Calculated properties

- 1T-TiSe2 (P-3m1, No. 164), relaxed at 4 GPa from the octahedral 1T polytype: PET-OMat-S (machine-learned potential) (remark: doubtful: it includes the strain energy of another functional's geometry) enthalpy difference with respect to the R-3m structure -55.99 meV per atom